Calculated properties

When Al₂NiTi (#139) is calculated with LDA, the theoretical electronic band gap is 0.0 eV.